crystal, space group, case, measured, theory, remark, result
Hf2Nb16C15, No. 1, closely spaced impurity pair, -, WC, -, mean density of states in a window of roughly ±0.4 eV centred on E_F 0.313 states/eV per atom
ScPtGe(001), No. 62, thickness t = 11.1 Å, -, r2SCAN, -, surface formation energy 1.80 J/m2
potassium dichloroiodate(I) (KICl2), No. 15, "(001) slab, thickness t = 8.7 Å", -, LDA, -, electron affinity 4.16 eV
TaSn2S3Se3, No. 156, "Te-for-Se substitution (Te_Se) (site 1 of 3), 1 out of 12", -, rVV10, -, mean density of states in a window of roughly ±0.4 eV centred on E_F 0.328 states/eV per atom
TiSn3S4Se4, No. 6, "Al-for-Sn substitution (Al_Sn) (site 3 of 3), 1 out of 6", -, HSE06+D3(BJ), -, theoretical occupied-unoccupied gap 0.000 eV
K2TlInO4, No. 10, "Zn-for-In substitution (Zn_In), 1 out of 4", -, r²SCAN+rVV10, -, total magnetic moment per cell 1 μ_B; largest local spin magnetic moment μ_spin 0.188 μ_B
Sc3PtZn3Si2(10-10), No. 189, thickness t = 22.5 Å, -, GAM, -, mean density of states in a window of roughly ±0.2 eV centred on E_F 0.408 states/eV per atom
FeCo2B, -, "(010)-cut slab, thickness ~10 Å, Pd replacing the outermost Co atoms", -, HSE06, doubtful, vacuum work function 4.22 eV
TlAgSnFCl5, No. 44, -, -, PBEsol, -, m_e* 0.60 m₀
Ta3Pd7Au2, No. 139, "W-for-Ta substitution (W_Ta) (next to 12 Pd), 1 out of 6", -, r2SCAN, -, mean density of states in a window of roughly ±0.4 eV centred on E_F 0.516 states/eV per atom
Hf5C4N(100), No. 87, thickness t = 10.9 Å, -, HSE06, -, mean density of states in a window of roughly ±0.2 eV centred on E_F 0.099 states/eV per atom
SmRh3C, No. 166, "Hf-for-Sm substitution (Hf_Sm), 1 out of 7", -, SevenNet-0 (machine-learned potential), -, substitution energy -0.47 eV
In2AlAs3, C2221, "(110) surface, 16.9 Å film", -, rMS-RPBEl, -, IP 4.62 eV
CdInGaGeN4, No. 82, -, -, r2SCAN, -, ρ_calc 6.666 g/cm^3; mean NN distance 1.966 Å; a-axis length 4.856 Å; lattice parameter c 8.994 Å; average nearest-neighbor distance around In (CN = 4) 2.167 Å; average nearest-neighbor distance around Ga (CN = 4) 1.960 Å
In2AlAs2Sb, No. 8, "S-for-As substitution (S_As) (next to 1 Al and 3 In), 1 out of 12", -, PBEsol, -, theoretical occupied-unoccupied gap 0.000 eV
BiAs3Se6, P21/m, "P substituting for Se (site 2 of 6), 1 in 24", -, PBEsol, -, substitution energy 1.25 eV
Pt5S3Se6Te, No. 156, "neutral interstitial S (S_i), calculated in a cell of 45 atoms", -, HSE06+D3(BJ), -, mean density of states in a window of roughly ±0.4 eV centred on E_F 0.166 states/eV per atom
LaRhNiAl2, P4/nmm, "(100) surface, 8.5 Å film", -, HSEsol, -, mean density of states in a window of roughly ±0.2 eV centred on E_F 0.572 states/eV per atom
Ta2W2C3Si, C2/m, "(010) surface, 7.7 Å film", -, TM, doubtful: it includes the strain energy of another functional's geometry, surface formation energy 2.72 J/m2
Ba2PdAu6Si(10-10), No. 166, thickness t = 7.6 Å, -, r2SCAN, -, mean NN distance 2.666 Å; vertical distance between the film's topmost and bottommost nuclei 7.188 Å; minimum interatomic distance 2.400 Å
MgSnP, -, "(10-11)-cut slab, ~8 Å thick, indexed on the ordered crystal's axes", -, r2SCAN, -, vacuum work function 4.24 eV
Pt3In, No. 12, "Ge-for-In substitution (Ge_In), 1 out of 8", -, HSE06, -, mean density of states in a window of roughly ±0.4 eV centred on E_F 0.375 states/eV per atom
BaYAu2, No. 123, "Cu-for-Au substitution (Cu_Au), 1 out of 16", -, HSE06, -, mean density of states in a window of roughly ±0.4 eV centred on E_F 0.668 states/eV per atom
orthorhombic KCNS, -, -, formation enthalpy -200.16 kJ/mol (298 K), PBEsol, -, formation energy per atom -0.41 eV/atom
Na2NbF6, No. 136, "Sn-for-Nb substitution (Sn_Nb), 1 out of 4", -, r2SCAN, -, mean density of states in a window of roughly ±0.4 eV centred on E_F 0.653 states/eV per atom
Ag7Al, No. 123, "Ni-for-Al substitution (Ni_Al), 1 out of 4", -, HISS, -, mean density of states in a window of roughly ±0.4 eV centred on E_F 0.258 states/eV per atom
SnSi3, Pmmn, "(100) surface, 6.0 Å film, hydrogen-capped", -, HSE06, -, "theoretical direct gap E_g,dir 2.127 eV"
Hf2WTiO8, Immm, -, -, HSE06, -, net spin moment 0.17 μ_B/atom
VCrIrSi(110), No. 216, thickness t = 4.1 Å, -, PBEsol, doubtful, net spin moment 0.41 μ_B/atom
PtAl8, No. 139, "neutral He interstitial (He_i), 27-atom simulation cell, Al-rich chemical potentials", -, MS1, doubtful: it includes the strain energy of another functional's geometry, E_f 3.84 eV
PdTl2Br2Cl4(101), No. 139, thickness t = 11.3 Å, -, LDA, doubtful: it includes the strain energy of another functional's geometry, surface formation energy 0.12 J/m2
KLiZnTe2, C2/m, -, -, PBEsol, without LO-TO splitting, highest optical phonon frequency at Γ 360 cm^-1